{"formula": "monoclinic HfO2(001)/amorphous SiO2 stack", "case": "Hf atom (bonded to 6 O at 2.04 to 2.31 Å; 2.0 Å from the defect's centre; 3.9 Å into the monoclinic HfO2 from the interface) at an O vacancy (charge -2; 2.5 Å into the monoclinic HfO2 from the interface) in a stack", "xc": "r2SCAN ΔSCF on HSE06 geometries", "remark": "atoms' shifts narrowly missed their lab check; one small model of the interface; the frozen core made Hf's shifts 21% too large in test molecules", "core-level Hf 4f binding-energy shift (relative to the mean line inside the monoclinic HfO2 without the defect) [eV]": -2.28}
{"formula": "orthorhombic Hf0.5Zr0.5O2(100) slab supported on non-crystalline SiO2", "case": "Hf atom (bonded to 7 O at 2.03 to 2.57 Å; 3.7 Å from the defect's centre; 1.0 Å into the orthorhombic Hf0.5Zr0.5O2 from the interface) at an O vacancy with added 2 H (charge +4; 0.7 Å into the amorphous SiO2 from the interface) in a stack", "xc": "HSE06 ΔSCF", "remark": "atoms' shifts narrowly missed their lab check; one small model of the interface; the alloy is an ordered stand-in; the passivant doesn't stay bonded at the defect; the frozen core made Hf's shifts 21% too large in test molecules", "core-level Hf 4f binding-energy shift (relative to the same atom without the defect) [eV]": 1.47}